- a-InGaZnO₄, In atom (with a share of the trapped electrons; neighbours O at 2.12, 2.15 and 2.19 Å; nearest metal Zn at 2.63 Å; 3.6 Å from the defect) at interstitial H (charge -1; as a hydroxyl; nearest metals Ga at 2.2 Å, Zn at 2.4 Å, Ga at 2.4 Å, In at 2.9 Å and Ga at 3.0 Å): LAK ΔSCF on r2SCAN geometries (remark: not checked against measurements; a learned potential made the glass; metals trap two of the electrons, and in HSE06 such forms are almost never as stable as charge +1; includes a lasting rearrangement of the glass; without the cell's charged background, about 0.2 eV higher per unit of positive charge) In 3d XPS binding energy shift vs. the mean over In atoms in the defect-free film -0.43 eV
- amorphous multicomponent oxide with In, Ga and Zn cations in a mole ratio of 2:2:1, In atom (with a share of the trapped electrons; neighbours O at 2.21, 2.21 and 2.26 Å; nearest metal In at 3.15 Å; 3.88 Å from the defect) at interstitial H (charge -1; as a hydroxyl; nearest metals In at 2.6 Å, In at 2.6 Å, In at 2.8 Å, Zn at 3.1 Å and In at 3.2 Å): HSE06 ΔSCF on r2SCAN geometries (remark: not checked against measurements; a learned potential made the glass; metals trap two of the electrons, and in HSE06 such forms are almost never as stable as charge +1; includes a lasting rearrangement of the glass; without the cell's charged background, about 0.2 eV higher per unit of positive charge) In 3d XPS binding energy shift vs. the mean over In atoms in the defect-free film -0.25 eV
- amorphous In-Zn-O with In:Zn = 2:1, In atom (neighbours O at 2.01, 2.06, 2.12, 2.25 and 2.29 Å; nearest metal Zn at 3.02 Å; 2.56 Å from the defect) at interstitial H (charge +1; as a hydroxyl; nearest metals Zn at 2.3 Å, In at 2.6 Å, In at 2.7 Å, In at 2.8 Å and In at 2.8 Å): r2SCAN ΔSCF (remark: not checked against measurements; a learned potential made the glass; without the cell's charged background, about 0.2 eV higher per unit of positive charge) In 3d XPS binding energy shift vs. the mean over In atoms in the defect-free film -0.01 eV
- amorphous multicomponent oxide with In, Ga and Zn cations in a mole ratio of 10:1:1, In atom (with a share of the trapped electrons; neighbours O at 2.11, 2.23, 2.25 and 2.27 Å; nearest metal In at 2.83 Å; 3.62 Å from the defect) at interstitial H (charge -1; as a hydroxyl; nearest metals Ga at 2.4 Å, In at 2.8 Å, In at 3.0 Å, In at 3.1 Å and In at 3.1 Å): r2SCAN ΔSCF (remark: not checked against measurements; a learned potential made the glass; metals trap two of the electrons, and in HSE06 such forms are almost never as stable as charge +1; includes a lasting rearrangement of the glass; without the cell's charged background, about 0.2 eV higher per unit of positive charge) In 3d XPS binding energy shift vs. the mean over In atoms in the defect-free film -0.14 eV
- amorphous In-Ga-Zn oxide (In:Ga:Zn = 1:2:1), In atom (with a share of the trapped electrons; neighbours O at 2.12, 2.16, 2.18 and 2.46 Å; nearest metal Ga at 2.67 Å; 1.44 Å from the defect) at an O vacancy (charge 0; the missing O was bonded to 1 In, 2 Ga and 1 Zn; nearest metals In at 1.4 Å, Ga at 1.8 Å, Zn at 2.5 Å, Ga at 2.5 Å and Ga at 3.5 Å): r2SCAN ΔSCF (remark: not checked against measurements; a learned potential made the glass) In 3d XPS binding energy shift vs. the mean over In atoms in the defect-free film -0.10 eV
- amorphous multicomponent oxide with In, Ga and Zn cations in a mole ratio of 5:1:3, In atom (neighbours O at 2.11, 2.14, 2.21, 2.25 and 2.27 Å; H at 2.00 Å; nearest metal Ga at 3.19 Å; 2.0 Å from the defect) at interstitial H (charge -1; as H on metal; nearest metals In at 2.0 Å, In at 2.1 Å, In at 2.3 Å, Zn at 2.8 Å and Ga at 3.4 Å): LAK ΔSCF on r2SCAN geometries (remark: not checked against measurements; a learned potential made the glass; usually not the lowest form at this charge; without the cell's charged background, about 0.2 eV higher per unit of positive charge) In 3d XPS binding energy shift vs. the mean over In atoms in the defect-free film 0.02 eV
- amorphous multicomponent oxide with In, Ga and Zn cations in a mole ratio of 3:2:1, metal atom (of those within 4 Å) whose 1s level changes most at interstitial H (charge +1): r2SCAN ΔSCF (remark: not checked against measurements; a learned potential made the glass; without the cell's charged background, about 0.2 eV higher per unit of positive charge; some sites include a lasting rearrangement of the glass) ΔEB(In 3d) relative to the In average in the defect-free film (mean of 4 sites where the atom is In) 0.29 eV, In 3d XPS binding-energy shift from the element's average in the defect-free film (lowest of 4 sites occupied by In) 0.05 eV, In 3d chemical shift with respect to the average In 3d binding energy in the defect-free film, highest of 4 sites where that atom is indium 0.67 eV
- amorphous In-Zn-O with In:Zn = 5:1, In atom (neighbours O at 2.08, 2.13, 2.22 and 2.22 Å; H at 1.84 Å; nearest metal Zn at 2.97 Å; 1.84 Å from the defect) at an O vacancy holding one H (charge +1; as H on metal; the missing O was bonded to 4 In; nearest metals In at 2.0 Å, In at 2.2 Å, In at 2.8 Å, In at 3.0 Å and In at 3.6 Å): r2SCAN ΔSCF (remark: not checked against measurements; a learned potential made the glass; without the cell's charged background, about 0.2 eV higher per unit of positive charge) In 3d XPS binding energy shift vs. the mean over In atoms in the defect-free film 0.44 eV
- amorphous multicomponent oxide with In, Ga and Zn cations in a mole ratio of 2:1:2, In atom (with a share of the trapped electrons; neighbours O at 2.09, 2.16, 2.26 and 2.30 Å; nearest metal Ga at 2.59 Å; 3.62 Å from the defect) at an O vacancy holding one H (charge -1; as H on metal; the missing O was bonded to 2 Ga and 1 Zn; nearest metals Zn at 1.7 Å, Ga at 1.8 Å, Ga at 2.6 Å, Zn at 2.9 Å and In at 3.2 Å): r2SCAN ΔSCF (remark: not checked against measurements; a learned potential made the glass; it may ionize in a larger cell; metals trap two of the electrons, and in HSE06 such forms are almost never as stable as charge +1; includes a lasting rearrangement of the glass; without the cell's charged background, about 0.2 eV higher per unit of positive charge) In 3d XPS binding energy shift vs. the mean over In atoms in the defect-free film -0.26 eV
- amorphous In-Ga-O with In:Ga = 3:1, In atom (with a share of the trapped electrons; neighbours O at 2.15, 2.15, 2.16, 2.30 and 2.44 Å; nearest metal In at 3.12 Å; 4.74 Å from the defect) at interstitial H (charge -1; as a hydroxyl; nearest metals In at 2.6 Å, In at 2.6 Å, In at 3.2 Å, Ga at 3.2 Å and In at 3.3 Å): HSE06 ΔSCF on r2SCAN geometries (remark: not checked against measurements; a learned potential made the glass; it may ionize in a larger cell; metals trap two of the electrons, and in HSE06 such forms are almost never as stable as charge +1; without the cell's charged background, about 0.2 eV higher per unit of positive charge) In 3d XPS binding energy shift vs. the mean over In atoms in the defect-free film -0.48 eV
- amorphous multicomponent oxide with In, Ga and Zn cations in a mole ratio of 1:1:4, In atom (neighbours O at 2.04, 2.14, 2.15, 2.18 and 2.19 Å; nearest metal Zn at 3.13 Å), quenched sample no. 3, free of defects: HSE06 ΔSCF on r2SCAN geometries (remark: not checked against measurements; a learned potential made the glass) In 3d XPS binding energy shift vs. the mean over In atoms in the defect-free film -0.23 eV
- amorphous multicomponent oxide with In, Ga and Zn cations in a mole ratio of 3:1:1, In atom (neighbours O at 2.14, 2.18, 2.24, 2.27 and 2.36 Å; H at 1.80 Å; nearest metal Ga at 3.04 Å; 1.8 Å from the defect) at an O vacancy holding one H (charge -1; as H on metal; the missing O was bonded to 3 In; nearest metals In at 1.8 Å, In at 1.9 Å, In at 2.1 Å, Ga at 3.5 Å and In at 3.7 Å): HSE06 ΔSCF on r2SCAN geometries (remark: not checked against measurements; a learned potential made the glass; it may ionize in a larger cell; metals trap two of the electrons, and in HSE06 such forms are almost never as stable as charge +1; without the cell's charged background, about 0.2 eV higher per unit of positive charge) In 3d XPS binding energy shift vs. the mean over In atoms in the defect-free film -0.05 eV